Calculated properties

[r²SCAN] β-Si3N4 [P63/m], Si on N's site next to Ti on Si's site, charge +3, Cs symmetry, local vibrational mode: the 4th highest of 4, mostly of atoms other than the defect's Si, in a phonon gap (remark: its lab check passed, but had no case like this; may lie within the host's longitudinal optical band): harmonic wavenumber = 764 cm-1
[harmonic transition-state theory on optB88-vdW//rev-vdW-DF2] surface reaction SiH2N(CH3)2* → SiHN(CH3)2* + H* on the Si-terminated MnP-type RhSi(011) surface (axes b < a < c) (remark: the same calculation in rev-vdW-DF2 missed its lab check on barriers): log10 of the forward rate constant in s⁻¹ (200 °C) = 7.8, log10 of the forward rate constant in s⁻¹ (300 °C) = 8.8, log10 of the forward rate constant in s⁻¹ (400 °C) = 9.5, log10 of the backward rate constant in s⁻¹ (300 °C, per site at unit coverages) = 8.8
[HISS] monoclinic hafnium(IV) oxide, Tc substitutional on Hf, overall spin moment 2 μB when the defect charge is +1, 3 μB when it is 0 (remark: such values missed their lab check): relaxation energy (charge +1, from the geometry of charge 0) = 1.44 eV, Huang Rhys factor (charge +1, from the geometry of charge 0) = 35, effective phonon energy (charge +1, along the +1/0 configuration coordinate) = 37 meV, relaxation energy (charge 0, from the geometry of charge +1) = 1.71 eV, Huang Rhys factor (charge 0, from the geometry of charge +1) = 54, effective phonon energy (charge 0, along the +1/0 configuration coordinate) = 28 meV
[LAK with a full core hole on r2SCAN geometries] amorphous phase of In-Ga-Zn-O with 2:1:1 cation stoichiometry, O atom (neighbours Ga at 1.91 Å (which has 5 O), In at 2.06 Å (5 O), In at 2.09 Å (5 O)), pristine, quenched model 1, 1 eV broadening, energies calibrated against the measured ZnO peak (remark: such values missed their lab check; a learned potential made the glass): onset of the O K-edge absorption (where the cross-section reaches 0.25 Mb) = 531.81 eV, centroid of the O K-edge absorption (over 528 to 548 eV) = 538.76 eV, peak energy of the O K-edge absorption (1st of 4 peaks) = 534.3 eV, peak energy of the O K-edge absorption (2nd of 4 peaks) = 537.0 eV, peak energy of the O K-edge absorption (3rd of 4 peaks) = 542.0 eV, peak energy of the O K-edge absorption (4th of 4 peaks) = 546.4 eV
[r2SCAN + T-matrix and Boltzmann transport] indium nitride (InN), gallium replacing indium (Ga(In)), 1 × 10²⁰ neutral defects per cubic centimeter (remark: this method missed its lab check): mean phonon-defect scattering rate (0.5 THz) = 0.0072 ns⁻¹, mean phonon-defect scattering rate (1 THz) = 0.12 ns⁻¹, mean phonon-defect scattering rate (1.5 THz) = 0.67 ns⁻¹, mean phonon-defect scattering rate (2 THz) = 2.4 ns⁻¹, mean phonon-defect scattering rate (3 THz) = 26 ns⁻¹, mean phonon-defect scattering rate (4 THz) = 48 ns⁻¹
[r²SCAN] RuSi [Pm-3m], in tension along [110], other stresses relaxed (remark: not checked against measurements; in r2SCAN an instability sets in before the peak): engineering tensile strain at the peak stress = 22.5 %
[rev-vdW-DF2] SiBr3CH3* → SiBr3* + CH3* on Si-terminated NbSi2(10-12) (remark: not checked against measurements): reaction energy (each species adsorbed separately) = -0.83 eV
[r²SCAN] amorphous phase of In-Ga-Zn-O with 1:4:1 cation stoichiometry, O atom (bonded to 3 Ga; 3.62 Å from the defect) at interstitial H (charge +1; as a hydroxyl; nearest metals In at 2.4 Å, Ga at 2.5 Å, Ga at 2.6 Å, Ga at 2.8 Å and Ga at 3.0 Å) (remark: such values missed their lab check; a learned potential made the glass): quadrupole coupling C_Q of ¹⁷O = 5.36 MHz, field-gradient asymmetry η = 0.51
[PBE0-D3(BJ)//ωB97X-D3(BJ)] the gas-phase dissociative ionization e⁻ + TaCl3(OH) → TaCl3⁺ + OH + 2 e⁻ (remark: not checked against measurements): thermochemical threshold energy at 0 K = 12.36 eV
[RPBE//rev-vdW-DF2] AlH3Br(ads) → AlH2Br(ads) + H(ads) on Al-terminated Al3Ti(110): activation barrier from the adsorbed reactant = 0.14 eV
[GGA-PBEsol] rhombohedral LaAlO3 [R-3c, no. 167], interstitial boron (B(i)), at the global minimum of its migration energy profile (remark: rough, as the host's stress is far from linear; a rival form or path lies close; depends on the cell's size; not checked against measurements): relaxation volume (charge +3, Fermi level at the valence band top) = 15.2 Å³, relaxation volume (charge +3, Fermi level at the conduction band bottom) = 11.7 Å³
[r2SCAN+rVV10] B-doped wurtzite AlN with B on 20.8% of cation sites, zero pressure, single Al38B10N48 SQS realization, uniform (no nucleation or domain walls) switching through the layered hexagonal structure: volume per cation site (at the transition state) = 18.67 Å³, c/a ratio (at the transition state) = 1.447, calculated band gap (at the transition state) = 3.76 eV
[PBE0-D3(BJ)//ωB97X-D3(BJ)] dissociative electron attachment to gas-phase LaOCl yielding Cl⁻ and LaO (remark: not checked against measurements): thermochemical threshold energy at 0 K = 1.36 eV
[HSE] O_i point defect near the interface of a-HfO2 on a-In3GaZn2O8, in amorphous HfO2, 5.9 Å away from interface 1, relaxed coordination 2 × Hf + 1 × O in charge state +2 and 3 × Hf in charge state -2 (remark: one site in one model): net spin moment (charge state -1) = 1 μB, length of the O atom's shortest bond, to Hf (charge state -1) = 2.038 Å, intrinsic atomic orbital (IAO) charge of the O atom (charge state -1) = -0.63 e, largest Hirshfeld spin of one atom, on O (charge state -1) = 0.57 μB
[rev-vdW-DF2] SiFCH3* → CH3* + SiF* on Si-terminated IrSi(011) (b < a < c) (remark: this method missed its lab check): activation barrier from the adsorbed reactant = 0.90 eV
[r2SCAN+rVV10] a free-standing (001) film of 6 cation layers cut from polar orthorhombic (Pca21) ZrO2, polar axis c, at +3% biaxial strain, with 1 × (OH⁻ added on the positive face and H⁺ added on the negative face) per 28 Å² cell (remark: not checked against measurements; sensitive to the arrangement of H; the k-mesh can miss a band edge): electron affinity (from the bulk band edge, polarization's positive face) = 2.42 eV, electron affinity (from the bulk band edge, polarization's negative face) = 1.93 eV
[r²SCAN] GaN [P63mc], ordered alloy with In on 1 of 4 Ga sites, wurtzite structure, neutral Ga3InN4 cell of symmetry P3m1, In fills whole (0001) planes, in tension along [0001], other stresses relaxed: transverse strain (perpendicular to the load and to [2-1-10], at 1% tensile strain) = -0.2 %, transverse strain (perpendicular to the load and to [2-1-10], at 2.5% tensile strain) = -0.5 %, transverse strain (perpendicular to the load and to [2-1-10], at 5% tensile strain) = -0.9 %, transverse strain (perpendicular to the load and to [2-1-10], at 7.5% tensile strain) = -1.2 %, transverse strain (perpendicular to the load and to [2-1-10], at 10% tensile strain) = -1.5 %, transverse strain (perpendicular to the load and to [2-1-10], at 12.5% tensile strain) = -1.6 %
[HSE06//r2SCAN+rVV10] bare buckled-dimer Ge(100), p(2×2) cell, following hydrogen adsorption to 9.4 × 10¹⁴ cm⁻², removal of one surface atom as GeH2(g), A = 1.28 nm² per surface cell (remark: not checked against measurements; a rebuilt layer, which a real surface needn't reach; an upper bound): removal energy (at the easiest site found, with any ligands taken from the surface) = 3.72 eV
[a collision-limit estimate on CCSD(T)//PBE0-D3(BJ)] gas-phase reaction PH2(NiPr2) → PH2 + NiPr2 (remark: not checked against measurements): log10 of an upper bound on the high-pressure rate constant in s⁻¹ (200 °C) = -10.0, log10 of an upper bound on the high-pressure rate constant in s⁻¹ (300 °C) = -4.9, log10 of an upper bound on the high-pressure rate constant in s⁻¹ (400 °C) = -1.3
[rev-vdW-DF2] the reaction CCHCO* → CHC* + CO* on Co(0001) (remark: not checked against measurements): reaction energy (each species adsorbed separately) = -0.76 eV
[ωB97X-D3(BJ)] gaseous CFBr3⁻, doublet, anion of: tribromofluoromethane: lowest Hirshfeld spin population on one Br atom = 0.10, highest Hirshfeld spin population on one Br atom = 0.35
[scalar-relativistic r2SCAN] single gas-phase pair of neutral He and Na atoms, screened-to-unscreened ratio of the internuclear potential, for the lowest state found (remark: not checked against measurements): screening function (0.25 Å apart) = 0.284, screening function (0.3 Å apart) = 0.231, screening function (0.35 Å apart) = 0.192, screening function (0.4 Å apart) = 0.164, screening function (0.45 Å apart) = 0.145, screening function (0.5 Å apart) = 0.130
[HSE06-D3(BJ)//r2SCAN+rVV10] amorphous SiO2 with 4.1 OH per 100 Å² of surface, reaction O-H* + Ru(dmbd)(CO)3 → O-Ru(CO)3(dmbd·H)* (Ru(dmbd)(CO)3 = tricarbonyl(2,3-dimethylbutadiene)ruthenium) at a full inhibitor layer of (dimethylamino)trimethylsilane (bound by SiMe3(NMe2) + H* → SiC3H9* + C2H7N; 2.8 per nm²), less one molecule per cell,, slab cell with a surface area of 1.45 nm² (remark: not checked against measurements; one patch of a glass that a learned potential made; the slab has a lower form): transition-state energy (relative to the separated reactants) = 1.52 eV, activation barrier (from the adsorbed state) = 2.22 eV, reaction energy (from the separated reactants to the adsorbed products) = 0.41 eV
[ωB97M-V//ωB97X-D3(BJ)] gas-phase ion-pair formation e⁻ + SiF(OEt) → SiF⁻ + OEt⁺ (rearranged) + e⁻ (remark: not checked against measurements): thermochemical threshold energy at 0 K = 10.51 eV
[r²SCAN] Pt [Fm-3m, no. 225], [110] tensile deformation with full transverse and shear relaxation (remark: a lower, probably false magnetic state was set aside; sensitive to the electronic smearing): true tensile stress (at 5% tensile strain) = 1.45 GPa
[transition-state theory with Eckart tunneling on ωB97M-V//ωB97X-D3(BJ)] gas-phase reaction CoCp(CO) + HOSiH2OSiH2OH → CoH(OSiH2OSiH2OH)Cp(CO), second reactant: a molecular model of a pair of neighbouring silanols; surface modeled: silica (remark: not checked against measurements; a proton relay through the neighboring OH wasn't searched, and can be far lower; needs a change of spin, so may be far slower): log10 of the reaction probability per collision (100 °C, singlet path, high-pressure limit) = -19.1, log10 of the reaction probability per collision (200 °C, singlet path, high-pressure limit) = -16.8, log10 of the reaction probability per collision (300 °C, singlet path, high-pressure limit) = -15.3, log10 of the reaction probability per collision (400 °C, singlet path, high-pressure limit) = -14.2
[PBE0-D3(BJ)//ωB97X-D3(BJ)] the gas-phase dissociative electron attachment e⁻ + SOF4 → SOF3⁻ + F (remark: not checked against measurements): thermochemical threshold energy at 0 K = -0.59 eV
[rev-vdW-DF2] HNMe2 adsorbed on bare β-Mo2N(001), coverage 0.69 per nm², intact (remark: the same calculation in r2SCAN+rVV10 missed its lab check; the surface is metastable, as it has a lower form): adsorption energy (negative if bound) = -1.45 eV
[rev-vdW-DF2//PBE0-D3(BJ)] gas-phase reaction MoCl5 → MoCl4 + Cl: reaction enthalpy at 298 K = 233.3 kJ/mol
[rev-vdW-DF2] MoOI3(ads) → MoI3(ads) + O(ads) on Si-terminated Mo3Si(110) (remark: this method missed its lab check): activation barrier from the adsorbed reactant = 0.74 eV
[r2SCAN+rVV10] wurtzite GaN with Ca on 8.33% of the cation sites and Hf on 8.33% of the cation sites, (0001) film at -2% biaxial strain, one quasi-random Ga40Ca4Hf4N48 cell, single domain (remark: this method missed its lab check): piezoelectric constant d33,f of a clamped film (along its normal) = 2.19 pm/V
[optB88-vdW//rev-vdW-DF2] surface-bound CH3NH2 on aluminum-terminated RuAl(100) (remark: the same calculation in rev-vdW-DF2 missed its lab check; the program warned about an electronic state): adsorption energy (negative if bound) = -1.14 eV, formation energy (against CH4(g), NH3(g) and H2(g)) = -0.11 eV